DFT results

| Compound | Symmetry | Functional | Remark | Highest optical phonon frequency at Γ [1/cm] |
|---|---|---|---|---|
| Fe3Ge2 | R-3m | MACE-MPA-0 (machine-learned potential) | without LO-TO splitting | 276 |
| Fe4Pt2Pd2Ni | C2/m | GGA-PBEsol | without LO-TO splitting | 249 |
| RhCu3Al6 | P3m1 | GGA-PBEsol | without LO-TO splitting | 373 |
| Ti2Ta2Ru3Cu | R3m | MACE-MPA-0 (machine-learned potential) | without LO-TO splitting | 239 |